{"formula": "amorphous SiO2 surface with an OH density of 4.1 nm⁻²", "case": "reaction O-[C6H15Si]* + Hf(NMe2)4 → O-Hf(NMe2)3* + [C6H15Si]NMe2 (Hf(NMe2)4 = tetrakis(dimethylamido)hafnium) at a full inhibitor layer of butyl(dimethylamino)dimethylsilane (bound by SiMe2(nBu)(NMe2) + H* → SiC6H15* + C2H7N; 2.1 per nm²), less one molecule per cell,, A = 1.45 nm² per cell", "xc": "r2SCAN+rVV10", "remark": "an unconfirmed saddle; one patch of a glass that a learned potential made; the slab has a lower form", "partial charge of the reacting O atom at the transition state from Bader analysis [e]": -1.68, "partial charge of the reacting Si atom at the transition state from Bader analysis [e]": 2.97, "partial charge of the reacting Hf atom at the transition state from Bader analysis [e]": 2.47, "partial charge of the reacting N atom at the transition state from Bader analysis [e]": -1.27}
{"formula": "amorphous HfO2 surface with an OH density of 6.7 nm⁻²", "case": "reaction C4H9S* + H* → BuSH at a full inhibitor layer of butanethiol (bound by BuSH + OH* → C4H9S* + H2O; 3.3 per nm²), A = 1.19 nm² per cell", "xc": "r2SCAN+rVV10", "remark": "one patch of a glass that a learned potential made", "partial charge of the reacting O atom at the transition state from Bader analysis [e]": -1.26, "partial charge of the reacting H atom at the transition state from Bader analysis [e]": 0.29, "partial charge of the reacting S atom at the transition state from Bader analysis [e]": -0.39}
{"formula": "amorphous Al2O3 with 7.2 OH per nm²", "case": "reaction O-H* + MoO2Br2 → O-MoO2Br* + HBr at a full inhibitor layer of bis(dimethylamino)dimethylsilane (bound by SiMe2(NMe2)2 + H* → SiC4H12N* + C2H7N; 1.8 per nm²), less one molecule per cell,, 1.11 nm² cell", "xc": "r2SCAN+rVV10", "remark": "one patch of a glass that a learned potential made; the slab has a lower form", "partial charge of the reacting O atom at the transition state from Bader analysis [e]": -1.27, "partial charge of the reacting H atom at the transition state from Bader analysis [e]": 0.51, "partial charge of the reacting Mo atom at the transition state from Bader analysis [e]": 2.51, "partial charge of the reacting Br atom at the transition state from Bader analysis [e]": -0.62}
{"formula": "amorphous TiO2 surface with an OH density of 4.1 nm⁻²", "case": "reaction O-H* + Ru(EtCp)2 → O-Ru(EtCp)* + EtCpH (Ru(EtCp)2 = bis(ethylcyclopentadienyl)ruthenium) at a full inhibitor layer of 3-hexyne (bound by hexyne + H* → C6H11*; 2.7 per nm²), A = 1.46 nm² per cell", "xc": "r2SCAN+rVV10", "remark": "an unconfirmed saddle; one patch of a glass that a learned potential made", "partial charge of the reacting O atom at the transition state from Bader analysis [e]": -1.10, "partial charge of the reacting H atom at the transition state from Bader analysis [e]": 0.41, "partial charge of the reacting Ru atom at the transition state from Bader analysis [e]": 0.81, "partial charge of the reacting C atom at the transition state from Bader analysis [e]": -0.19}